r2SCAN gives the (001) surface of Ti5Te (C2/m) a specific surface energy of 1.12 J m⁻².
r2SCAN gives the (013) surface of Ho3Te2 (Pnma) a specific surface energy of 0.79 J m⁻².
r2SCAN gives S at an interstitial site (S_i) in Sc3GaN (Pm-3m) a binding energy of a single interstitial S atom of 0.20 eV, a change in cell volume induced by one extra sulfur atom of 16.5 Å^3 and a S-induced change in net cell magnetic moment (one atom added) of 0.00 μ_B.
r2SCAN gives the (10-14) facet of ScTiN2 (R-3m) a non-dissociative H2 adsorption energy with the r2SCAN functional of -0.11 eV.